{"formula": "splitting of CCH2CH2CCCHCHC* into co-products CCH2CH2C* and CCHCHC* on the (111) face of iridium", "xc": "r²SCAN+rVV10//rev-vdW-DF2", "remark": "not checked against measurements", "surface reaction energy ΔE, each adsorbate in its own cell [eV]": -0.51}
{"formula": "hydroxylated α-Al2O3(0001), with 15.3 bridging OH per nm²", "case": "surface O atom (bonded to H and 2 Al, and to Zr of the adsorbate; donating 2 H bonds to O; level with the adsorbate-free surface's top heavy atom; one of 3 alike) beside intact adsorbed ZrCl4, coverage 0.73 per nm²", "xc": "r²SCAN+rVV10", "O–H bond length [Å]": 0.98, "shortest O-Al bond distance [Å]": 1.89, "maximum bond distance r_max(O–Al) [Å]": 2.00, "surface–adsorbate O–Zr bond length [Å]": 2.28, "H-to-acceptor separation in the shortest hydrogen bond donated to oxygen [Å]": 2.01}
{"formula": "bare molybdenum(110)", "case": "reaction MoOCl4 → MoOCl3* + Cl* at a full inhibitor layer of acetic acid (bound by AcOH → C2H3O* + O* + ½ H2; 3.9 per nm²), less one molecule per cell,, in-plane cell area 1.54 nm², pressure of the gas 10 Pa", "xc": "transition-state theory on rev-vdW-DF2//r²SCAN+rVV10", "remark": "not checked against measurements; from a constrained structure, not a true saddle; with estimated vibrations", "log k (base 10, k in s⁻¹) for the surface reaction from the adsorbed state at 400 °C": 12.2}
{"formula": "aqueous Ge(GeH3)2(OH)-SiH3 + HF2⁻ reaction (Ge–Si cleavage, SiGe cluster model)", "case": "extra explicit H2O: 3, etchant: 1 mol/L, pathway: direct, no adduct", "xc": "PBE0-D3(BJ)/SMD//B3LYP-D4", "remark": "this method missed its lab check", "ΔG_RC relative to isolated reactants (T = 25 °C) [kJ mol⁻¹]": 19.9, "free energy ΔG at 25 °C of the first activated complex, in which Ge-F forms as Ge-Si breaks, taking the separated reactants as zero [kJ mol⁻¹]": 145.0, "Gibbs free energy change from the separated reactants to the bond-cleaved intermediate bearing a new group on the central atom at 25 °C [kJ mol⁻¹]": 139.3, "TS2 free energy referenced to the free reactants (H-transfer step, T = 25 °C) [kJ mol⁻¹]": 141.2, "free energy of the product complex with respect to the isolated reactants at 25 °C [kJ mol⁻¹]": 20.5}